Computed values

PBE+U gives CaF7V (P21/m) a lattice constant a of 5.213 angstrom, a lattice constant b of 6.120 angstrom, a unit-cell edge length c of 7.628 angstrom and an angle between the a and c axes of the conventional cell of 106.9 deg.